First-principles data

amorphous oxide with a metal composition of In:Ga:Zn = 1:3:6, Zn atom (neighbours O at 1.94, 1.96 and 2.05 Å; nearest metal Zn at 2.81 Å; 1.9 Å from the defect) with the most spin in its sphere at an O vacancy holding one H (charge 0; as H on metal; the missing O was bonded to 1 In, 1 Ga and 2 Zn; nearest metals Zn at 1.7 Å, Zn at 1.9 Å, Ga at 2.2 Å, In at 2.3 Å and Zn at 2.8 Å) / HSE06 on r²SCAN geometries (remark: a learned potential made the glass; it may ionize in a larger cell; this form is never the stable one in HSE06) / local s spin magnetization inside the PAW sphere 0.082 electrons / p spin population ρ_p inside the atom's PAW sphere 0.054 electrons / n_d↑ − n_d↓ in the atom's PAW sphere -0.001 electrons
amorphous In-Ga mixed oxide with a molar In-to-Ga ratio of 1:1, In atom (neighbours O at 2.09, 2.11, 2.16, 2.18 and 2.28 Å; H at 2.44 Å; nearest metal Ga at 3.14 Å; 2.11 Å from the defect) at an O vacancy holding two H (charge +1; as H2; the missing O was bonded to 1 In and 2 Ga; nearest metals Ga at 1.8 Å, In at 2.1 Å, Ga at 3.0 Å, Ga at 3.0 Å and Ga at 3.2 Å) / LAK on r²SCAN geometries (remark: a learned potential made the glass; it may ionize in a larger cell; this form is never the stable one in HSE06) / local s spin magnetization inside the PAW sphere 0.037 electrons / p spin population ρ_p inside the atom's PAW sphere 0.033 electrons / n_d↑ − n_d↓ in the atom's PAW sphere 0.009 electrons
low-density amorphous structure of InGaZnO4 at 4.75 grams per cubic centimetre, In atom (neighbours O at 2.06, 2.07 and 2.07 Å; nearest metal Ga at 3.05 Å; 1.63 Å from the defect) with the most spin in its sphere at an O vacancy (charge +1; the missing O was bonded to 2 In and 1 Ga; nearest metals In at 1.6 Å, Ga at 1.9 Å, Zn at 2.5 Å, In at 2.8 Å and Ga at 3.0 Å) / HSE06 on r²SCAN geometries (remark: a learned potential made the glass; this form is never the stable one in HSE06) / local s spin magnetization inside the PAW sphere 0.073 electrons / p spin population ρ_p inside the atom's PAW sphere 0.081 electrons / n_d↑ − n_d↓ in the atom's PAW sphere 0.012 electrons
amorphous Ga-Zn mixed oxide with a molar Ga-to-Zn ratio of 1:1, Ga atom (neighbours O at 1.83, 1.87, 1.89 and 1.91 Å; nearest metal Ga at 3.08 Å; 4.4 Å from the defect) at an O vacancy holding one H (charge 0; as H on metal; the missing O was bonded to 1 Ga and 3 Zn; nearest metals Zn at 1.7 Å, Zn at 2.0 Å, Ga at 2.2 Å, Zn at 2.7 Å and Ga at 3.3 Å) / LAK on r²SCAN geometries (remark: a learned potential made the glass; this form is never the stable one in HSE06) / local s spin magnetization inside the PAW sphere 0.001 electrons / p spin population ρ_p inside the atom's PAW sphere 0.001 electrons / n_d↑ − n_d↓ in the atom's PAW sphere 0.000 electrons